Task: estimate the r2SCAN+rVV10 result for an isolated slab with 4 metal-atom layers built from bulk antipolar Pbca ZrO2 in the (211) orientation (indexed on a 10.1 × 5.3 × 5.1 Å cell, bare) (remark: not checked against measurements).
Answer: average metal–oxygen bond distance for surface O bonded to 2 cations 2.00 angstrom, average Bader charge on surface O atoms bonded to 2 cations -1.25 e, average metal–oxygen bond distance for surface O bonded to 3 cations 2.17 angstrom, average Bader charge on surface O atoms bonded to 3 cations -1.34 e, average metal–oxygen bond distance for surface O bonded to 4 cations 2.19 angstrom and average Bader charge on surface O atoms bonded to 4 cations -1.35 e

Task: estimate the r2SCAN+rVV10 result for an isolated slab with 5 metal-atom layers built from bulk antipolar Pbca HfO2 in the (211) orientation (indexed on a 10.0 × 5.2 × 5.0 Å cell, in-plane lattice relaxed, with areas as cut, bare) (remark: not checked against measurements).
Answer: average metal–oxygen bond distance for surface O bonded to 2 cations 1.98 angstrom, average Bader charge on surface O atoms bonded to 2 cations -1.25 e, average metal–oxygen bond distance for surface O bonded to 3 cations 2.14 angstrom, average Bader charge on surface O atoms bonded to 3 cations -1.33 e, average metal–oxygen bond distance for surface O bonded to 4 cations 2.16 angstrom and average Bader charge on surface O atoms bonded to 4 cations -1.34 e